Computed values

With r2SCAN, we obtain for Ga migration by the vacancy mechanism in zinc-blende InP (F-43m) (path: the lowest for long-range travel, on In's site, paired with a vacancy of In, charge -3) (remark: this method missed its lab check) a lowest principal value of the elastic dipole difference, saddle point minus orientation-averaged ground state (positive = expansive) of -3.4 eV, an intermediate principal value of the saddle-point elastic dipole tensor relative to the orientation-averaged ground state (positive = expansive) of -1.6 eV and a highest principal value of the activation elastic dipole tensor (saddle point minus orientation-averaged ground state, positive for expansion) of 4.6 eV.

Calculations on diffusion of the Cu<sub>Nb</sub>-V<sub>Nb</sub> complex in Nb (path: the lowest for long-range travel) with r2SCAN (remark: an unconfirmed saddle; the same calculation in PBEsol missed its lab check) yield a lowest principal value of the elastic dipole difference, saddle point minus orientation-averaged ground state (positive = expansive) of -2.7 eV, an intermediate principal value of the saddle-point elastic dipole tensor relative to the orientation-averaged ground state (positive = expansive) of 4.8 eV and a highest principal value of the activation elastic dipole tensor (saddle point minus orientation-averaged ground state, positive for expansion) of 4.8 eV.